- gaseous Fe(iPr-amd)2⁻, anion of: bis(N,N'-diisopropylacetamidinato)iron: ωB97M-V//ωB97X-D3(BJ) (remark: more diffuse functions might bind the anion more; the ion is at best metastable) spin degeneracy of the electronic ground state 4
- gaseous Mo((CH3)3CN)2(CH3NCH2)(N(CH3)2): ωB97M-V//ωB97X-D3(BJ) ground-state spin degeneracy 2S+1 2
- gaseous Mo(SiCl3)I3: ωB97M-V//ωB97X-D3(BJ) ground-state spin degeneracy 2S+1 3
- gaseous Co(tBu-dad)2⁺, cation of: bis(1,4-di-tert-butyl-1,4-diazabutadiene)cobalt: ωB97M-V//ωB97X-D3(BJ) (remark: spin-contaminated) spin degeneracy of the electronic ground state 3
- gaseous CoCp(C2Me2)⁺, cation of: (2-butyne)(cyclopentadienyl)cobalt: ωB97M-V//ωB97X-D3(BJ) spin degeneracy of the electronic ground state 4
- gaseous Ru(SiCl3)F4: ωB97M-V//ωB97X-D3(BJ) (remark: a species has a lower, rearranged form) ground-state spin degeneracy 2S+1 4
- gaseous W(CH3)3Br2: ωB97M-V//ωB97X-D3(BJ) ground-state spin degeneracy 2S+1 2
- gaseous Ni(CH3NC(CH2)NCH3)(Me-amd), Me-amd: N,N'-dimethylacetamidinate: ωB97M-V//ωB97X-D3(BJ) ground-state spin degeneracy 2S+1 2
- gaseous W(CH3O)3Cl2: ωB97M-V//ωB97X-D3(BJ) ground-state spin degeneracy 2S+1 2
- gaseous Ru(acac)2(cod)⁺, cation of: bis(acetylacetonato)(1,5-cyclooctadiene)ruthenium: ωB97M-V//ωB97X-D3(BJ) spin degeneracy of the electronic ground state 2